* Si28B24N54C8H10 model of amorphous SiBCN with 8 at.% hydrogen, one NH3 molecule: rev-vdW-DF2 on r2SCAN+rVV10 geometries (remark: not checked against measurements; the glass is a bond-switching model; for the intact gas, which may also react with the glass; in some cells counted from a lower form of the glass) solution energy at the lowest site (from the free gas, negative if bound, median over 5 cells) -1.32 eV
* hydrogenated amorphous silicon carbon nitride (SiCN:H) with 39 at.% H (model composition Si36N22C28H54), one HCl molecule: PBE0-D3(BJ) on r2SCAN+rVV10 geometries (remark: not checked against measurements; the glass is a bond-switching model; for the intact gas, which may also react with the glass) solution energy at the lowest site (from the free gas, negative if bound, median over 5 cells) -0.47 eV
* fluorosilicate glass (SiOF) with 7% F (modelled as Si36F8O68), one He atom: rev-vdW-DF2 on r2SCAN+rVV10 geometries (remark: not checked against measurements; the glass is a bond-switching model) solution energy at the lowest site (from the free gas, negative if bound, median over 5 cells) -0.06 eV
* densified amorphous SiO2, one CO molecule: r2SCAN+rVV10 (remark: not checked against measurements; the glass is a bond-switching model) solution energy at the lowest site (from the free gas, negative if bound, median over 5 cells) -0.10 eV, solution energy at the lowest site with zero-point energy (from the free gas, negative if bound, median over 5 cells) -0.05 eV
* amorphous carbon-doped silicon oxide (SiCOH) with a methyl/Si molar ratio of one third (represented by Si30C10O55H30), one Ne atom: PBE0-D3(BJ) on r2SCAN+rVV10 geometries (remark: not checked against measurements; the glass is a bond-switching model) solution energy at the lowest site (from the free gas, negative if bound, median over 5 cells) -0.07 eV
* hydrogenated a-C containing 36 atom % H (C96H54 supercell), one Kr atom: PBE0-D3(BJ) on r2SCAN+rVV10 geometries (remark: not checked against measurements; the glass is a bond-switching model) solution energy at the lowest site (from the free gas, negative if bound, median over 5 cells) -0.25 eV
* amorphous phosphosilicate with a 1:8 phosphorus-to-silicon atom ratio (represented by Si32P4O74), one HF molecule: r2SCAN on r2SCAN+rVV10 geometries (remark: not checked against measurements; the glass is a bond-switching model) solution energy at the lowest site (from the free gas, negative if bound, median over 5 cells) -0.65 eV
* organosilicate glass (SiCOH) with CH2 as a quarter of its bridges (modelled as Si32C16O48H32), one HCl molecule: rev-vdW-DF2 on r2SCAN+rVV10 geometries (remark: not checked against measurements; the glass is a bond-switching model) solution energy at the lowest site (from the free gas, negative if bound, median over 5 cells) -0.50 eV
* amorphous AlN, one Kr atom: r2SCAN+rVV10 (remark: not checked against measurements; a learned potential made the glass) solution energy at the lowest site (from the free gas, negative if bound, median over 5 cells) 3.65 eV, solution energy at the lowest site with zero-point energy (from the free gas, negative if bound, median over 5 cells) 3.68 eV
* amorphous SiO2 with one OH group per six Si atoms (Si36O75H6 model), one HCl molecule: r2SCAN+rVV10 (remark: not checked against measurements; the glass is a bond-switching model) solution energy at the lowest site (from the free gas, negative if bound, median over 5 cells) -0.47 eV, solution energy at the lowest site with zero-point energy (from the free gas, negative if bound, median over 5 cells) -0.42 eV
* non-crystalline sp² BN, one H2 molecule: rev-vdW-DF2 on r2SCAN+rVV10 geometries (remark: not checked against measurements; the glass is a bond-switching model; for the intact gas, which may also react with the glass) solution energy at the lowest site (from the free gas, negative if bound, median over 5 cells) -0.18 eV
* a-Si2N2O, one He atom: PBE0-D3(BJ) on r2SCAN+rVV10 geometries (remark: not checked against measurements; a learned potential made the glass) solution energy at the lowest site (from the free gas, negative if bound, median over 5 cells) 0.00 eV
* Si40O40N18C10H14 model of amorphous SiOCN with 11 at.% hydrogen, one Cl2 molecule: rev-vdW-DF2 on r2SCAN+rVV10 geometries (remark: not checked against measurements; the glass is a bond-switching model; for the intact gas, which may also react with the glass) solution energy at the lowest site (from the free gas, negative if bound, median over 5 cells) -0.69 eV
* borophosphosilicate glass with three B and two P to 14 Si (modelled as Si28B6P4O75), one H2O molecule: PBE0-D3(BJ) on r2SCAN+rVV10 geometries (remark: not checked against measurements; the glass is a bond-switching model) solution energy at the lowest site (from the free gas, negative if bound, median over 5 cells) -0.70 eV
* hydrogenated amorphous silicon nitride (SiN:H) with 20% H (modelled as Si44N62H26), one N2 molecule: rev-vdW-DF2 on r2SCAN+rVV10 geometries (remark: not checked against measurements; the glass is a bond-switching model; for the intact gas, which may also react with the glass) solution energy at the lowest site (from the free gas, negative if bound, median over 5 cells) 0.19 eV
* amorphous Nb2O5, one He atom: rev-vdW-DF2 on r2SCAN+rVV10 geometries (remark: not checked against measurements; a learned potential made the glass) solution energy at the lowest site (from the free gas, negative if bound, median over 5 cells) -0.03 eV
* hydrogenated amorphous SiC with 42 atomic percent hydrogen (simulated as Si40C44H60), one CO2 molecule: rev-vdW-DF2 on r2SCAN+rVV10 geometries (remark: not checked against measurements; the glass is a bond-switching model; for the intact gas, which may also react with the glass) solution energy at the lowest site (from the free gas, negative if bound, median over 5 cells) -0.10 eV
* OSG (SiCOH) with one methyl group per Si atom (modeled as Si22C22O33H66), one H2O molecule: PBE0-D3(BJ) on r2SCAN+rVV10 geometries (remark: not checked against measurements; the glass is a bond-switching model) solution energy at the lowest site (from the free gas, negative if bound, median over 5 cells) -0.50 eV
* amorphous TiSi2O6, one H2 molecule: PBE0-D3(BJ) on r2SCAN+rVV10 geometries (remark: not checked against measurements; a learned potential made the glass; in some cells counted from a lower form of the glass) solution energy at the lowest site (from the free gas, negative if bound, median over 5 cells) -0.17 eV
* hydrogenated amorphous silicon carbonitride (SiCN:H) with 21% H (modelled as Si46N32C26H28), one CO molecule: r2SCAN on r2SCAN+rVV10 geometries (remark: not checked against measurements; the glass is a bond-switching model; for the intact gas, which may also react with the glass; in some cells counted from a lower form of the glass) solution energy at the lowest site (from the free gas, negative if bound, median over 5 cells) -0.05 eV
* a-Si4O5N2, one Xe atom: rev-vdW-DF2 on r2SCAN+rVV10 geometries (remark: not checked against measurements; a learned potential made the glass) solution energy at the lowest site (from the free gas, negative if bound, median over 5 cells) 0.38 eV
* amorphous Si-O-C network in which 9% of the atoms are C and none are H (model stoichiometry Si42C10O64), one Xe atom: rev-vdW-DF2 on r2SCAN+rVV10 geometries (remark: not checked against measurements; the glass is a bond-switching model) solution energy at the lowest site (from the free gas, negative if bound, median over 5 cells) -0.40 eV
* carbon-doped oxide (SiCOH) with two CH3 for every three Si (amorphous Si27C18O45H54 model), one NO molecule: r2SCAN on r2SCAN+rVV10 geometries (remark: not checked against measurements; the glass is a bond-switching model; the search can miss sites where the gas takes an electron or reacts; in some cells a structure isn't fully relaxed) solution energy at the lowest site (from the free gas, negative if bound, median over 5 cells) -0.09 eV
* hydrogenated amorphous silicon (a-Si:H) containing 10% hydrogen (H12Si108 supercell), one HF molecule: PBE0-D3(BJ) on r2SCAN+rVV10 geometries (remark: not checked against measurements; a learned potential made the glass; for the intact gas, which may also react with the glass) solution energy at the lowest site (from the free gas, negative if bound, median over 5 cells) -0.29 eV
* a-Si3N4, one Ar atom: r2SCAN+rVV10 (remark: not checked against measurements; a learned potential made the glass) solution energy at the lowest site (from the free gas, negative if bound, median over 5 cells) 1.12 eV, solution energy at the lowest site with zero-point energy (from the free gas, negative if bound, median over 5 cells) 1.16 eV
* a-Al2SiO5, one H2 molecule: r2SCAN+rVV10 (remark: not checked against measurements; a learned potential made the glass; in some cells counted from a lower form of the glass) solution energy at the lowest site (from the free gas, negative if bound, median over 5 cells) -0.07 eV, solution energy at the lowest site with zero-point energy (from the free gas, negative if bound, median over 5 cells) 0.03 eV
* a-Zr2Al2O7, one He atom: r2SCAN+rVV10 (remark: not checked against measurements; a learned potential made the glass) solution energy at the lowest site (from the free gas, negative if bound, median over 5 cells) 0.21 eV, solution energy at the lowest site with zero-point energy (from the free gas, negative if bound, median over 5 cells) 0.26 eV
* amorphous GeS2, one He atom: rev-vdW-DF2 on r2SCAN+rVV10 geometries (remark: not checked against measurements; a learned potential made the glass) solution energy at the lowest site (from the free gas, negative if bound, median over 5 cells) -0.04 eV